Crystal & Space group & System & Functional & Remark & Result \\
\hline
L10 NiCu(110) & - & 7.0 Å thick & DFT (PBEsol) & doubtful & density of states within about 0.2 eV of the Fermi level 1.384 states/eV per atom \\
PtPdS4 & P2/m & - & DFT (PBE) & - & density of states within about 0.2 eV of the Fermi level 0.221 states/eV per atom \\
Ti2SiGe & C2/m & - & r2SCAN meta-GGA & - & density of states within about 0.2 eV of the Fermi level 0.486 states/eV per atom; mean Fermi velocity 3.687 10⁵ m/s \\
purple gold (AuAl2) & - & (111) facet, 13.9 Å thick & r2SCAN meta-GGA & - & density of states within about 0.2 eV of the Fermi level 0.415 states/eV per atom \\
Ni2GeSi & Pmc21 & (010) surface, 11.3 Å film & DFT (PBEsol) & - & density of states within about 0.2 eV of the Fermi level 0.515 states/eV per atom \\
Co2NiSi6 & P-3m1 & (10-10) surface, 6.5 Å film & DFT (PBE) & - & density of states within about 0.2 eV of the Fermi level 0.489 states/eV per atom \\
HfSTe & P3m1 & two-dimensional crystal, 4L & rVV10 & - & density of states within about 0.2 eV of the Fermi level 0.222 states/eV per atom \\
FeNi2Zn & Pmmm & (110) surface, 8.1 Å film & DFT (PBE) & - & density of states within about 0.2 eV of the Fermi level 0.698 states/eV per atom; spin polarisation near the Fermi level -49.43 %; largest spin moment on one atom 2.873 μB \\